Relaxed structures from a DFT study of S on As's site at the As core of the 90° Shockley partial in AlAs (F-43m)

They can include metastable forms and reference structures, such as a clean host or a free molecule. Learned potentials proposed many of the starting structures, and made any amorphous part.

The defect in the dipole's cell (Al288As287S, charge +1), relaxed in r2SCAN:
576
Lattice="19.6482 -19.728 0.0167 22.0094 19.728 -0.0284 0 0 16.0645" pbc="T T T"
Al 22.734 -16.025 0.011
As 15.676 -13.558 0.011
Al 18.01 -12.733 0.009
As 10.991 -10.266 0.021
As 17.976 -10.271 0.007
Al 20.302 -9.452 0.005
As 20.339 -6.989 0.006
As 27.227 -7.004 0.003
Al 22.659 -6.164 0.003
Al 29.535 -6.224 0.024
Al 8.612 -6.122 0.017
As 36.276 -3.793 -0.006
As 8.519 -3.668 0.017
As 22.791 -3.698 0
As 29.601 -3.75 0.021
Al 3.816 -2.864 0.009
Al 18.213 -2.868 0.001
As 18.586 -0.426 -0.006
Al 1.102 0.416 0.013
Al 7.931 0.402 0.038
As 35.454 2.823 0.016
As 21.202 2.877 -0.005
Al 23.527 3.717 -0.005
Al 16.689 3.758 -0.001
As 30.669 6.099 0.017
As 16.754 6.2 0.007
As 23.635 6.174 -0.001
Al 19.049 7.003 0.001
Al 25.959 6.996 0.007
Al 32.998 6.981 0.013
As 12.153 9.422 -0.01
As 19.066 9.455 0.007
As 26 9.455 0
Al 14.454 10.216 0.029
Al 21.365 10.283 -0.003
Al 28.325 10.282 0.013
As 21.323 12.743 -0.007
As 28.301 12.745 -0.006
Al 16.718 13.481 -0.002
Al 23.631 13.568 -0.011
As 23.513 16.027 -0.024
Al 18.887 16.825 -0.022
As 3.436 -0.418 0.07
Al 30.635 3.634 0.109
As 14.427 12.667 0.075
Al 31.913 -3.019 0.225
Al 13.979 0.615 0.25
As 32.473 -0.595 0.749
Al 11.653 0.605 1.36
As 34.778 -0.61 1.755
As 12.262 -3.576 1.858
As 28.846 -0.478 1.947
Al 24.372 0.428 1.937
As 10.97 2.931 1.92
As 16.966 -16.844 2.01
Al 19.289 -16.014 2.015
As 19.172 -13.558 2.015
As 26.064 -13.528 1.99
Al 14.487 -12.751 2.024
Al 21.487 -12.738 2.013
As 14.478 -10.274 2.015
As 21.45 -10.279 2.011
As 28.336 -10.279 1.997
Al 23.758 -9.453 2.011
Al 30.65 -9.529 2.01
Al 9.831 -9.396 2.035
Al 16.818 -9.444 2.018
As 30.641 -7.091 2.017
As 16.858 -6.976 2.021
As 23.787 -6.994 2.009
As 9.844 -6.907 2.022
Al 19.196 -6.159 2.015
Al 26.095 -6.192 2.008
Al 12.195 -6.058 1.952
As 5.032 -3.671 2.026
As 19.333 -3.696 2.019
As 26.193 -3.726 2.003
Al 35.148 -3.048 2.019
Al 21.671 -2.861 2.005
Al 28.497 -2.943 2.022
Al 14.705 -2.815 1.986
As 22.026 -0.409 1.987
Al 17.549 0.41 2.032
Al 39.323 0.433 1.971
As 4.225 2.868 1.999
As 17.773 2.871 2.007
As 24.712 2.877 1.985
Al 34.206 3.603 2.035
Al 20.073 3.706 2.008
Al 27.076 3.685 2.001
Al 6.49 3.752 1.962
Al 13.236 3.793 1.97
As 27.146 6.15 2.004
As 34.154 6.091 2.008
As 13.295 6.23 2.005
As 20.179 6.165 2.009
Al 8.714 7.006 1.957
Al 15.602 6.987 2.015
Al 22.485 7.002 2.009
Al 29.49 6.952 2.048
As 15.61 9.433 2.032
As 29.522 9.437 2.013
As 22.522 9.463 2.007
Al 17.905 10.252 2.015
Al 24.837 10.293 2.008
As 17.866 12.708 2.016
As 24.811 12.755 2
Al 20.156 13.545 2.002
Al 27.133 13.594 2.004
As 20.038 16.005 1.988
Al 22.327 16.848 1.983
As 21.988 19.303 1.984
Al 32.928 -6.306 2.122
Al 7.359 -2.791 2.059
As 15.275 -0.42 2.063
Al 4.645 0.422 2.054
As 31.777 2.779 2.138
As 7.024 -0.344 2.178
As 32.885 -3.86 2.264
Al 31.065 0.411 2.488
As 11.798 -0.388 3.675
Al 11.205 -2.759 3.928
As 38.115 -0.424 3.919
Al 27.698 0.413 3.903
Al 35.744 0.421 3.894
Al 9.866 3.78 3.95
As 20.437 -16.853 4.021
Al 22.743 -16.026 4.026
As 15.68 -13.561 4.024
As 22.628 -13.57 4.021
Al 18.011 -12.735 4.022
Al 24.929 -12.747 4.014
As 10.995 -10.269 4.035
As 17.982 -10.275 4.02
As 24.883 -10.294 4.016
Al 20.305 -9.455 4.019
Al 27.187 -9.501 4.009
Al 13.321 -9.393 4.015
As 27.183 -7.058 4.016
As 20.344 -6.994 4.018
As 13.34 -6.907 3.993
Al 29.497 -6.346 4.026
Al 22.659 -6.165 4.015
Al 15.701 -6.118 4.027
Al 8.687 -6.005 4.033
As 29.49 -3.923 4.012
As 36.281 -3.772 4.048
As 15.806 -3.653 4.036
As 22.786 -3.704 4.011
As 8.716 -3.491 4.038
Al 3.795 -2.874 4.024
Al 25.101 -2.882 4.007
Al 18.188 -2.85 4.023
As 3.443 -0.422 4.016
As 25.401 -0.424 3.978
Al 1.125 0.422 3.997
Al 14.095 0.392 4.038
Al 20.923 0.423 4.028
As 28.22 2.837 4.032
As 14.327 2.865 3.964
As 21.22 2.877 4.01
As 35.454 2.863 4.015
As 7.563 3.011 3.997
Al 16.624 3.687 4.007
Al 23.547 3.712 4
Al 37.8 3.708 3.989
As 16.722 6.148 4.02
As 9.857 6.227 3.96
As 23.654 6.175 4.009
Al 12.154 7.012 4.008
Al 19.023 6.972 4.016
Al 25.979 7.004 4.012
Al 32.995 6.974 4.023
As 19.053 9.43 4.018
As 12.147 9.451 4.018
As 26.026 9.474 4.01
Al 14.46 10.207 4.047
Al 21.353 10.268 4.015
Al 28.357 10.317 4.017
As 21.315 12.729 4.009
As 28.364 12.803 4.004
Al 16.719 13.496 4.032
Al 23.621 13.558 4.005
As 23.498 16.016 3.993
Al 18.881 16.848 3.986
As 18.584 -0.408 4.08
Al 30.617 3.636 4.143
As 30.654 6.112 4.08
As 14.443 12.648 4.089
Al 31.699 -3.046 4.272
Al 8.047 0.612 4.271
As 31.187 -0.624 4.807
Al 10.369 0.601 5.382
As 28.876 -0.621 5.782
As 34.805 -0.48 5.928
Al 39.304 0.422 5.936
As 10.981 2.935 5.936
As 16.956 -16.852 6.025
Al 19.281 -16.024 6.03
As 19.166 -13.565 6.032
As 26.061 -13.527 6.037
Al 14.519 -12.712 6.031
Al 21.483 -12.745 6.031
As 21.444 -10.286 6.029
As 28.336 -10.28 6.019
As 14.495 -10.246 6.019
Al 23.751 -9.462 6.022
Al 30.645 -9.509 6.045
Al 9.831 -9.394 6.041
Al 16.832 -9.434 6.027
As 16.871 -6.974 6.021
As 23.773 -7.006 6.026
As 9.844 -6.906 6.038
Al 19.206 -6.158 6.025
Al 26.082 -6.22 6.026
Al 12.193 -6.055 6.022
As 26.156 -3.765 6.023
As 5.01 -3.704 6.023
As 19.342 -3.701 6.021
As 12.252 -3.57 6.023
Al 28.462 -3.044 6.007
Al 21.678 -2.865 6.022
Al 35.125 -2.948 6.038
Al 7.324 -2.808 6.029
As 22.042 -0.417 6.028
Al 24.356 0.44 6.005
As 4.213 2.873 6.024
As 17.751 2.867 6.019
As 24.687 2.888 6.019
Al 13.268 3.724 5.981
Al 20.066 3.695 6.014
Al 27.034 3.71 6.017
Al 6.488 3.751 6.03
As 13.29 6.178 6.002
As 20.174 6.158 6.022
As 27.135 6.17 6.027
As 34.2 6.169 6.026
Al 8.715 7.001 5.98
Al 15.591 6.971 6.03
Al 22.485 6.99 6.017
As 22.52 9.451 6.02
As 29.514 9.465 6.034
Al 17.905 10.236 6.027
Al 24.836 10.278 6.017
As 17.874 12.688 6.028
As 24.802 12.738 6.011
Al 20.157 13.551 6.015
Al 27.123 13.569 6.008
As 20.037 16.015 5.997
Al 22.328 16.856 5.998
As 22.004 19.315 5.972
As 30.639 -7.067 6.055
Al 32.939 -6.302 6.112
Al 14.667 -2.791 6.062
As 6.749 -0.411 6.103
Al 4.476 0.412 6.062
Al 17.381 0.42 6.072
Al 34.276 3.708 6.054
Al 29.473 6.99 6.062
As 15.606 9.421 6.052
As 32.907 -3.857 6.2
As 14.997 -0.346 6.185
As 31.945 2.838 6.171
Al 32.596 0.459 6.488
As 10.223 -0.405 7.681
Al 10.839 -2.783 7.936
Al 27.939 0.42 7.914
Al 35.966 0.399 7.885
As 20.428 -16.855 8.043
Al 22.732 -16.025 8.045
As 15.683 -13.553 8.041
As 22.631 -13.563 8.04
Al 18.013 -12.729 8.042
Al 24.923 -12.704 8.032
As 17.98 -10.268 8.039
As 24.896 -10.253 8.033
Al 27.207 -9.462 8.026
Al 13.33 -9.419 8.031
Al 20.305 -9.449 8.038
As 20.342 -6.986 8.038
As 27.227 -7.004 8.035
As 13.37 -6.949 8.008
Al 22.661 -6.162 8.036
Al 8.613 -6.122 8.049
Al 15.721 -6.143 8.032
As 36.277 -3.798 8.024
As 8.52 -3.668 8.05
As 15.854 -3.688 8.028
As 22.794 -3.697 8.033
Al 3.816 -2.865 8.04
Al 18.214 -2.867 8.033
Al 25.114 -2.868 8.025
As 18.587 -0.425 8.026
As 25.563 -0.419 7.954
As 38.265 -0.435 7.974
Al 1.101 0.416 8.045
Al 20.902 0.425 8.014
As 35.474 2.834 8.04
As 7.627 2.876 8.01
As 21.204 2.877 8.028
As 28.249 2.86 8.005
As 14.407 3.015 8.015
Al 23.53 3.717 8.025
Al 37.803 3.715 8.017
Al 9.884 3.763 7.951
Al 16.691 3.758 8.03
As 9.853 6.208 7.983
As 16.755 6.201 8.038
As 23.638 6.174 8.031
Al 12.159 6.979 8.011
Al 19.05 7.003 8.032
Al 25.963 6.993 8.034
Al 32.992 6.987 8.031
As 12.153 9.421 8.023
As 19.066 9.455 8.038
As 26.001 9.454 8.033
Al 21.366 10.283 8.028
Al 28.327 10.281 8.042
As 21.323 12.743 8.024
As 28.302 12.744 8.027
Al 16.718 13.479 8.03
Al 23.631 13.568 8.02
As 23.512 16.026 8.007
Al 18.885 16.827 8.009
As 10.992 -10.258 8.054
Al 29.535 -6.222 8.056
As 29.603 -3.75 8.052
As 3.436 -0.418 8.103
Al 7.931 0.401 8.07
Al 30.632 3.645 8.128
As 30.657 6.121 8.07
Al 14.453 10.216 8.062
As 14.426 12.666 8.109
Al 31.916 -3.021 8.265
Al 13.979 0.615 8.283
As 32.476 -0.608 8.778
Al 11.653 0.605 9.392
As 34.779 -0.619 9.777
As 12.262 -3.575 9.891
As 16.967 -16.844 10.049
As 19.172 -13.558 10.048
As 26.065 -13.527 10.023
Al 14.488 -12.75 10.048
Al 21.488 -12.737 10.047
As 14.478 -10.273 10.045
As 21.451 -10.278 10.044
As 28.336 -10.278 10.03
Al 23.759 -9.451 10.044
Al 30.65 -9.527 10.043
Al 16.818 -9.443 10.048
As 30.641 -7.088 10.05
As 23.788 -6.993 10.042
Al 19.196 -6.159 10.047
Al 26.097 -6.19 10.04
Al 12.196 -6.057 9.985
As 26.196 -3.724 10.035
Al 35.151 -3.053 10.048
Al 21.671 -2.86 10.037
Al 28.499 -2.939 10.049
Al 14.705 -2.814 10.018
As 28.849 -0.474 9.977
As 22.026 -0.409 10.019
Al 24.373 0.427 9.965
Al 39.322 0.432 9.999
As 4.225 2.868 10.031
As 10.97 2.931 9.952
As 17.772 2.871 10.039
As 24.703 2.878 10.028
Al 34.211 3.606 10.044
Al 20.073 3.707 10.04
Al 27.062 3.689 10.026
Al 6.49 3.753 9.995
Al 13.236 3.793 10.002
As 34.153 6.093 10.029
As 13.296 6.23 10.037
As 20.179 6.166 10.041
As 27.141 6.153 10.042
Al 8.714 7.007 9.99
Al 15.603 6.986 10.047
Al 22.485 7.002 10.039
As 22.522 9.463 10.039
Al 17.906 10.252 10.047
Al 24.837 10.293 10.038
As 17.866 12.708 10.049
As 24.811 12.756 10.032
Al 20.157 13.545 10.034
Al 27.132 13.595 10.036
As 20.037 16.006 10.019
Al 22.327 16.848 10.015
As 21.987 19.303 10.017
Al 19.289 -16.014 10.052
Al 9.831 -9.393 10.065
As 16.858 -6.976 10.053
As 9.844 -6.905 10.056
As 5.032 -3.671 10.057
As 19.333 -3.696 10.051
Al 7.359 -2.791 10.091
As 15.275 -0.42 10.096
Al 4.645 0.422 10.086
Al 17.549 0.41 10.065
Al 29.48 6.968 10.071
As 15.611 9.432 10.064
As 29.518 9.449 10.056
Al 32.93 -6.307 10.158
As 7.024 -0.344 10.211
As 31.78 2.778 10.201
As 32.889 -3.862 10.304
Al 31.074 0.412 10.505
As 11.798 -0.388 11.708
Al 27.696 0.403 11.931
Al 35.743 0.41 11.903
Al 24.93 -12.744 12.047
As 24.886 -10.29 12.048
Al 27.19 -9.495 12.041
Al 13.321 -9.397 12.046
As 27.189 -7.051 12.048
As 20.343 -6.996 12.05
As 13.339 -6.911 12.026
Al 22.658 -6.166 12.048
As 29.501 -3.904 12.044
As 22.785 -3.704 12.043
Al 25.101 -2.884 12.038
Al 11.205 -2.759 11.96
As 3.443 -0.422 12.048
As 25.398 -0.424 12.009
As 38.115 -0.425 11.951
Al 1.126 0.422 12.029
As 14.327 2.864 11.996
As 21.215 2.877 12.045
As 35.432 2.852 12.041
As 7.564 3.012 12.029
Al 16.624 3.687 12.039
Al 23.539 3.714 12.036
Al 37.796 3.704 12.025
Al 9.867 3.781 11.982
As 9.857 6.228 11.992
As 23.649 6.177 12.043
Al 12.155 7.012 12.04
Al 19.023 6.972 12.048
Al 25.971 7.009 12.044
Al 33.002 6.972 12.041
As 12.148 9.452 12.05
As 26.023 9.478 12.044
Al 21.353 10.269 12.047
As 21.315 12.729 12.041
As 28.362 12.808 12.039
Al 23.621 13.558 12.037
As 23.498 16.016 12.024
Al 18.883 16.846 12.018
As 20.44 -16.853 12.056
Al 22.746 -16.025 12.059
As 15.674 -13.567 12.053
As 22.63 -13.568 12.054
Al 18.009 -12.739 12.055
As 10.994 -10.273 12.068
As 17.979 -10.279 12.052
Al 20.303 -9.457 12.052
Al 29.504 -6.334 12.058
Al 15.7 -6.121 12.059
Al 8.686 -6.004 12.066
As 36.282 -3.769 12.082
As 15.805 -3.655 12.068
As 8.716 -3.49 12.071
Al 3.795 -2.873 12.056
Al 18.187 -2.851 12.055
As 18.583 -0.409 12.112
Al 14.094 0.392 12.07
Al 20.921 0.423 12.059
As 28.213 2.835 12.078
Al 30.574 3.672 12.114
As 16.722 6.147 12.053
As 30.655 6.124 12.126
As 19.053 9.43 12.051
Al 14.462 10.205 12.079
Al 28.352 10.325 12.053
As 14.446 12.645 12.123
Al 16.72 13.496 12.066
Al 31.71 -3.027 12.31
Al 8.047 0.612 12.303
As 31.171 -0.58 12.855
Al 10.369 0.602 13.414
As 28.862 -0.62 13.822
Al 28.461 -3.048 14.042
As 34.812 -0.463 13.956
Al 24.353 0.439 14.037
Al 39.305 0.419 13.967
As 10.981 2.935 13.969
Al 13.268 3.724 14.013
Al 20.062 3.695 14.048
As 13.29 6.178 14.034
Al 8.716 7.002 14.012
As 24.801 12.74 14.044
Al 20.159 13.55 14.047
Al 27.121 13.572 14.042
As 20.038 16.015 14.029
Al 22.329 16.855 14.031
As 22.004 19.315 14.004
As 16.954 -16.855 14.057
Al 19.283 -16.024 14.062
As 19.165 -13.566 14.064
As 26.063 -13.526 14.069
Al 14.511 -12.736 14.063
Al 21.482 -12.746 14.063
As 14.484 -10.266 14.051
As 21.443 -10.286 14.061
As 28.338 -10.278 14.05
Al 23.751 -9.462 14.054
Al 30.646 -9.507 14.076
Al 9.831 -9.398 14.075
Al 16.824 -9.446 14.059
As 30.64 -7.064 14.086
As 16.866 -6.983 14.053
As 23.773 -7.007 14.058
As 9.843 -6.909 14.07
Al 32.94 -6.303 14.142
Al 19.202 -6.163 14.057
Al 26.082 -6.22 14.058
Al 12.192 -6.058 14.054
As 26.154 -3.765 14.055
As 5.009 -3.702 14.056
As 19.34 -3.704 14.052
As 12.252 -3.573 14.055
Al 21.676 -2.868 14.054
Al 35.125 -2.948 14.072
Al 7.324 -2.808 14.061
Al 14.666 -2.792 14.095
As 6.75 -0.411 14.135
As 22.04 -0.419 14.06
Al 4.477 0.412 14.094
Al 17.38 0.419 14.105
As 4.216 2.874 14.057
As 17.748 2.867 14.052
As 24.684 2.888 14.053
Al 27.025 3.718 14.054
Al 34.297 3.687 14.088
Al 6.491 3.752 14.062
As 34.172 6.136 14.058
As 20.172 6.158 14.054
As 27.128 6.174 14.061
Al 15.592 6.97 14.062
Al 22.481 6.992 14.05
Al 29.461 6.996 14.101
As 15.607 9.42 14.085
As 22.517 9.453 14.053
As 29.512 9.466 14.069
Al 17.906 10.236 14.06
Al 24.833 10.28 14.051
As 17.875 12.689 14.061
As 32.908 -3.854 14.231
As 14.996 -0.347 14.218
S 31.986 2.812 14.235
Al 32.607 0.444 14.537
As 10.223 -0.406 15.713
Al 35.971 0.391 15.927
As 13.369 -6.955 16.04
Al 10.839 -2.784 15.968
As 25.557 -0.421 15.986
As 38.269 -0.436 16.007
Al 20.901 0.424 16.047
Al 27.932 0.408 15.954
As 28.267 2.85 16.016
As 7.628 2.877 16.043
As 14.406 3.015 16.048
Al 37.8 3.712 16.044
Al 9.884 3.764 15.983
As 9.854 6.209 16.015
Al 12.16 6.979 16.043
As 20.43 -16.856 16.073
As 22.632 -13.563 16.071
Al 24.923 -12.704 16.064
As 24.896 -10.253 16.064
Al 27.208 -9.462 16.058
Al 13.329 -9.425 16.065
Al 15.72 -6.147 16.064
As 15.853 -3.691 16.06
Al 25.112 -2.871 16.058
